Task: estimate the r2SCAN+rVV10//rev-vdW-DF2 result for CH2NH(ads) → CH2(ads) + NH(ads) on Si-terminated t-MoSi2(112) (remark: not checked against measurements).
Answer: energy change of the surface reaction, each species adsorbed on its own -0.72 eV

Task: estimate the B2GP-PLYP-D3(BJ)//ωB97X-D3(BJ) result for the gas-phase ion-pair formation e⁻ + GaClI → GaCl⁺ + I⁻ + e⁻ (remark: not checked against measurements).
Answer: thermochemical onset at 0 K 7.88 eV

Task: estimate the r2SCAN+rVV10 result for a 2-atom W cluster on Si(110), with one H on each top Si atom (lowest form found, including any reaction with the surface) (remark: this method missed its lab check; it reacts with the surface, and a lower structure may well be missing).
Answer: Eb = [n E_adatom/slab − E_cluster/slab − (n − 1) E_slab]/n 0.31 eV, formation energy per atom relative to the bulk metal 3.23 eV and binding energy per atom relative to free atoms (positive = bound) 5.12 eV

Task: estimate the DFT-PBEsol result for Gd-doped monoclinic Hf0.5Zr0.5O2 (P21/c) with Gd on 6.25% of cation sites and charge-compensating vacancies on 1.56% of O sites (coherent with the (001) plane of the polar phase at -1% biaxial strain, in its own most stable orientation, one SQS supercell (Hf15Zr15Gd2O63)) (remark: not checked against measurements).
Answer: energy above the polar Pca2_1 film -29.2 meV per formula unit

Q: What does transition-state theory on ωB97M-V//PBE0-D3(BJ) give for the gas-phase reaction Ga(OEt) → GaH + MeCHO (remark: not checked against measurements; the saddle lies below the separated products)?
A: The common logarithm of the unimolecular rate coefficient in the high-pressure limit (s⁻¹), 200 °C is -4.0, the common logarithm of the unimolecular rate coefficient in the high-pressure limit (s⁻¹), 300 °C is -0.7 and the common logarithm of the unimolecular rate coefficient in the high-pressure limit (s⁻¹), 400 °C is 1.6.

Q: What does DFT-HSE06 give for O vacancy in the vicinity of the a-Al2O3/a-HfO2 interface (0.9 Å into the amorphous HfO2 from interface 1, total charge +2, reaction: H in the O vacancy + H on a nearby anion → the vacancy + H2) (remark: one path at one site in one model; may include a change elsewhere in the stack; the products have a lower arrangement; not checked against measurements)?
A: The ETS − EFS is 0.50 eV and the reaction energy is 0.77 eV.

Task: estimate the LAK result for a Pt/a-HfO2/Pt metal–insulator–metal (MIM) stack with (111) electrode faces (remark: one small model of the interface; run without spin).
Answer: electrons gained by the electrode per interface area (QTAIM/Bader) 0.64 per nm²

Q: What does PBEsol + transition-state theory with r2SCAN vibrations give for pentatungsten trisilicide (W5Si3) [I4/mcm] (0.2 atomic percent excess tungsten) (remark: the same calculation in r2SCAN missed its lab check on diffusion in compounds; leaves out a mechanism that could be faster; a lower path may exist)?
A: The Arrhenius activation energy of the c-axis mass-transport diffusion coefficient of complete formula units (not a tracer coefficient) at 300 °C is 3.60 eV, the base-10 logarithm of the formula-unit diffusion coefficient for net, non-tracer transport parallel to c, in cm²/s, at 100 °C is -49.1, the base-10 logarithm of the formula-unit diffusion coefficient for net, non-tracer transport parallel to c, in cm²/s, at 300 °C is -32.1 and the base-10 logarithm of the formula-unit diffusion coefficient for net, non-tracer transport parallel to c, in cm²/s, at 400 °C is -27.4.

Task: estimate the HSE06 on r2SCAN geometries result for the (0001) intrinsic stacking fault with ...ABABCBCB... stacking in beryllium oxide (BeO) [P63mc] (normal strain of +3% across the plane (positive = tensile), σ⊥ held at the resulting value and its work included) (remark: not checked against measurements).
Answer: fault energy per unit area 35.7 mJ/m²

Q: What does CCSD(T)//ωB97X-D3(BJ) give for the gas-phase dissociative ionization e⁻ + AlH(iBu) → AlH + iBu⁺ (rearranged) + 2 e⁻ (remark: not checked against measurements)?
A: The thermochemical onset at 0 K is 8.35 eV.

Q: What does a collision-limit estimate on PBE0-D3(BJ) give for the gas-phase reaction RhCp(chd) → Rh(chd) + Cp (chd: 1,3-cyclohexadiene) (remark: not checked against measurements; a structure keeps a stray imaginary mode)?
A: The maximum possible log10 k∞ at 200 °C, k∞ in s⁻¹ is -27.5, the maximum possible log10 k∞ at 300 °C, k∞ in s⁻¹ is -19.0 and the maximum possible log10 k∞ at 400 °C, k∞ in s⁻¹ is -13.1.

Q: What does r2SCAN-D4//PBE0-D3(BJ) give for the gas-phase reaction BMe2 → BMe + Me (remark: not checked against measurements)?
A: The DH_298 (bond dissociation enthalpy) is 336.4 kJ/mol.

Task: estimate the rev-vdW-DF2 result for the conversion of adsorbed Ti(N(CH3)2)2Cl2 and AlCl3 species into adsorbed Ti(N(CH3)2)2Cl and AlCl4 species on γ-TiAl(110) with Al termination (remark: this method puts whole depositions too far uphill).
Answer: energy change of the surface reaction, each species adsorbed on its own 0.51 eV

Task: estimate the ωB97X-D3(BJ) result for gaseous TiCl3(OH)⁻ (doublet, anion of: trichloro(hydroxo)titanium).
Answer: max. Hirshfeld spin on any one Cl atom 0.04 and Hirshfeld Nα − Nβ for the hydroxo ligand 0.01

Q: What does r2SCAN+rVV10 give for the reaction Cl* + H* → HCl(g) (recombinative desorption) at the two atoms of one dimer (Si-Cl and Si-H) on otherwise H-covered Si(001)-2×1, with one Sn atom just under the site (2.36 nm² cell) (remark: this method missed its lab check on barriers; no saddle was found)?
A: The activation barrier is 2.97 eV.

Task: estimate the DFT (LDA) result for vacancy-compensated Zn-doped wurtzite GaN (Zn on 6.25% of cation sites, vacancies on 2.08% of N sites) (zero stress, one Ga45Zn3N47 special quasirandom structure (SQS), single-domain) (remark: not checked against measurements).
Answer: elastic modulus C11 337 GPa, elastic modulus C12 132 GPa, elastic modulus C13 96 GPa, elastic modulus C33 378 GPa and elastic modulus C44 87 GPa

Task: estimate the RPBE//r2SCAN+rVV10 result for the reaction HF(g) → HF(surface, split or whole) on 1.8 HF per nm² adsorbed on hydroxylated wurtzite ZnO(0001) with 5.6 bridging OH per nm² (lateral cell area of 1.08 nm²) (remark: not checked against measurements; a rebuilt layer, which a real surface needn't reach; the polar slab has an unscreened field).
Answer: average ΔE of reaction over the coverage range from zero to the present coverage -1.33 eV and average ΔE of reaction over the coverage range from 0.9 per nm² to the present coverage -1.29 eV

Task: estimate the ωB97M-V//r2SCAN+rVV10 result for Si2H6 on an amorphous SiO2 surface with an Si-CH3 density of 4.1 nm⁻² (undissociated, 0.69 molecules/nm²) (remark: not checked against measurements; one small patch, and a learned potential made the glass).
Answer: ΔE_ads (negative means binding) -0.48 eV

Task: estimate the TASK result for near-interfacial V_O in model 2 of an amorphous SiO2/InGaZnO4 bilayer, both layers amorphous (interface 1, depth 5.2 Å into a-InGaZnO4, CN(Ga) = 1, CN(In) = 1, CN(Zn) = 2) (remark: one site in one model; a nearby site is lower; a lower state of another sort isn't counted; not converged with the cell's size; a lower structure may be missing; the same calculation in HSE06 missed its lab check).
Answer: effective U for charge state +1 -1.00 eV

Task: estimate the DFT-PBEsol result for a free-standing 1.27 nm thick (100) film of CoAl [Pm-3m] (9 atomic layers, both faces Al-terminated, 300 K, current along [010]) (remark: not checked against measurements).
Answer: ballistic conductance per unit width 10.3 G₀/nm, G_ballistic/A 0.627 ×10¹⁵ S/m², Sharvin conductance per unit area relative to the bulk value 1.29, electrical conductivity normalized to the bulk value for the same constant relaxation time 1.26 and majority-spin fraction of the ballistic conductance 71 %

Q: What does DFT-r2SCAN give for an O atom (bonded to 1 In, 1 Ga and 2 Zn; 3.42 Å from the defect) at an O vacancy (charge 0; the missing O was bonded to 1 Ga and 2 Zn; nearest metals Zn at 1.6 Å, Ga at 1.7 Å, Zn at 1.8 Å, Zn at 2.7 Å and Zn at 3.3 Å) in InGaZnO4 in the amorphous state (remark: not checked against measurements; a learned potential made the glass; with the core hole its sign may differ)?
A: The initial-state O 1s core-level binding energy shift relative to the O average in the defect-free film is 0.77 eV and the initial-state oxygen 1s core-electron binding energy minus that of the same atom without the defect is -0.12 eV.

Q: What does optB88-vdW//rev-vdW-DF2 give for the reaction Mo(N(CH3)2)4(g) + 4 (CH3)2NNH2(g) → Mo(s) + 4 CH3NCH2(g) + 8 HCN(g) + 14 H2(g) (remark: this method missed its lab check, putting depositions too far uphill)?
A: The electronic contribution to the reaction energy is 14.63 eV, the ΔrG at 200 °C, pi = 1 bar for every gas is -3.14 eV, the ΔrG at 300 °C, pi = 1 bar for every gas is -6.07 eV and the ΔrG at 400 °C, pi = 1 bar for every gas is -9.03 eV.

Task: estimate the rev-vdW-DF2 result for SiH4 on Ru(0001) with 11.8 preadsorbed Si atoms per nm² (simulation cell of 1.02 nm² in the surface plane) (remark: this method missed its lab check on clean surfaces; an adsorbed state may be short-lived; the layer has a lower arrangement that the search missed).
Answer: binding energy to the surface (negative if bound) -0.24 eV

Q: What does r2SCAN (VASP) give for Al_Ga at the ESF on the (111) plane in gallium arsenide (GaAs) [F-43m] (q = 0)?
A: The defect relaxation volume away from the fault, in the bulk-like region is 0.2 Å^3.

Q: What does harmonic transition-state theory on optB88-vdW//rev-vdW-DF2 give for detachment of CH3 from surface-bound Al(CH3), with both CH3 and Al staying adsorbed, on Al/Rh-terminated RhAl(110) (remark: the same calculation in rev-vdW-DF2 missed its lab check on barriers)?
A: The log₁₀ of the forward rate constant kf (s⁻¹) at 200 °C is -3.1, the log₁₀ of the forward rate constant kf (s⁻¹) at 300 °C is -0.4, the log₁₀ of the forward rate constant kf (s⁻¹) at 400 °C is 1.4 and the log10 of the reverse rate coefficient in s⁻¹ per surface site at 300 °C, for unit coverages of the reacting species is 9.2.

Q: What does one-shot HSE06 on r2SCAN+rVV10 orbitals and geometries give for an M-phase (P21/c) Hf0.5Zr0.5O2 (-111) film with 2 layers of metal ions and vacuum on both sides (Hf planes alternating with Zr planes, no capping or adsorbates) (remark: not checked against measurements)?
A: The γ_surf (mean of both faces) is 1.05 J/m^2 and the ΔE_tot w.r.t. the bulk P21/c phase is 723.1 meV per cation.

Task: estimate the ωB97M-V//ωB97X-D3(BJ) result for gaseous TaCl4(dmp) (name: tetrachloro(3-dimethylaminopropyl)tantalum).
Answer: energy of the relaxed anion relative to the anion at the neutral geometry -0.28 eV

Task: estimate the rev-vdW-DF2//r2SCAN+rVV10 result for the reaction AlBr2* + F* + SiBr4(g) → AlBr3* + SiFBr3(g) at a top Al atom (originally bonded to 3 O and 3 F) on fluorinated α-Al2O3 (0001) surface with an F coverage of 15.3 nm⁻² (lateral cell area of 1.37 nm²) (remark: not checked against measurements; a state may be metastable).
Answer: ΔE_uptake of the ligand 0.34 eV

Task: estimate the rev-vdW-DF2 result for an adlayer of Cp on Si-terminated HfSi(210) (axes b < c < a) (simulation cell of 2.14 nm² in the surface plane) (remark: a forced packing, past saturation).
Answer: Φ at 4.7 adsorbates per nm² 4.25 eV and layer-averaged Bader charge of the adsorbates at a surface density of 4.7 nm⁻² -0.55 e

Q: What does PBEsol (partly with r2SCAN force constants) + T-matrix and Boltzmann transport give for a nickel-for-silicon substitution (Ni_Si) in zinc blende silicon carbide (1 × 10^20 defects per cm^3, each with charge -1 and 3 unpaired electrons, no phonon scattering by free carriers) (remark: the same calculation in r2SCAN missed its lab check on dopants that give free carriers; the defect's scattering is probably a little low; leaves out scattering by the defect's spin or reorientation; from a small supercell, whose images affect the defect strongly)?
A: The mean defect-induced phonon scattering rate at 2 THz is 0.18 ns⁻¹, the mean defect-induced phonon scattering rate at 3 THz is 1.4 ns⁻¹, the mean defect-induced phonon scattering rate at 4 THz is 9.4 ns⁻¹, the mean defect-induced phonon scattering rate at 6 THz is 260 ns⁻¹, the mean defect-induced phonon scattering rate at 8 THz is 90 ns⁻¹ and the mean defect-induced phonon scattering rate at 12 THz is 98 ns⁻¹.

Q: What does transition-state theory on RPBE-D3(0) on r2SCAN+rVV10 geometries give for one CO molecule on free-standing monolayer h-BN with a four-atom hole (one N and its three neighbours) whose 6 rim atoms are replaced by O (remark: not checked against measurements; rough, by a factor of ten or more; no tunnelling)?
A: The log10 of the through-sheet barrier-crossing rate (s⁻¹ per pore, from the gas phase at 1 bar, 25 °C) is -12.2 and the log10 of the through-sheet barrier-crossing rate (s⁻¹ per pore, from the gas phase at 1 bar, 400 °C) is -2.7.

Q: What does rev-vdW-DF2 give for CCCC/RuSi(110) (CsCl-type, Ru/Si-terminated) (remark: the surface itself rearranges)?
A: The Bader net charge Q_ads is -2.11 e, the ΔWF on adsorption, 0.97 nm² per adsorbate is -0.18 eV and the highest harmonic wavenumber of the adsorbate is 1783 cm-1.